Calculations on the Na(W) defect in 2H-WS2 with hybrid DFT (HSE06) (remark: this charge state isn't settled) yield a minimum Na–S interatomic distance in charge state -4 of 2.53 Å and a distance of the Na atom from the lattice site, charge -4 of 0.01 Å.

With DD-RSH-CAM, we obtain for the Na(i) defect in zincblende CdS a minimum Na–S interatomic distance in charge state +1 of 2.55 Å.